DFT results

acid hydrolysis of the Si–N bond in the silicon nitride cluster model Si(NH2)3-NHSi(OH)3 by H3O⁺ in aqueous solution, 3 additional explicit water molecules, 1 M etchant, associative mechanism by r2SCAN-D4/SMD//B3LYP-D4 (remark: this method missed its lab check; in ωB97M-V/SMD it lies below a neighboring minimum, so is no barrier from that side) -> TS2 free energy referenced to the free reactants (H-transfer step, T = 25 °C) -22.0 kJ mol⁻¹
Si–O scission (cluster: Si(OSiH3)2(CH3)-OSiH3, model for: low-k OSG, etchant: aq. H2F3⁻), 3 additional explicit water molecules, 1 M etchant, associative mechanism by r2SCAN-D4/SMD//B3LYP-D4 (remark: this method missed its lab check; in ωB97M-V/SMD it lies below a neighboring minimum, so is no barrier from that side) -> free energy at 25 °C of the transition state TS2 for Si–O cleavage with 2-fold H transfer relative to the reactants at infinite separation 52.1 kJ mol⁻¹
rupture of the Hf–O linkage of HfF3–OSi(OH)3 (a molecular model of hafnium silicate) on reaction with H3PO4 in water, 3 additional explicit waters, etchant concentration 1 mol/L, via initial coordination of the entering group to the metal by ωB97M-V/C-PCM//B3LYP-D4 (remark: this method missed its lab check; in ωB97M-V/SMD it lies below a neighboring minimum, so is no barrier from that side; includes the metal's uptake of water; the metal may hold too few waters; forms with a further bridge, which can be much lower, were left out) -> TS2 free energy referenced to the free reactants (H-transfer step, T = 25 °C) -83.3 kJ mol⁻¹
aqueous cleavage of the Si-O bond of SiF3-OSO2OH (a cluster model of SiO2 in sulfuric acid) by acid hydrolysis with H3O⁺, 3 additional explicit water molecules, 1 M etchant, associative mechanism by r2SCAN-D4/SMD//B3LYP-D4 (remark: this method missed its lab check; no saddle was found, so a constrained structure stands in for it; probably too high, as the hydronium must stay beside the bond) -> ΔG of TS2 vs. separated reactants (Si–O formation, 25 °C) 14.6 kJ mol⁻¹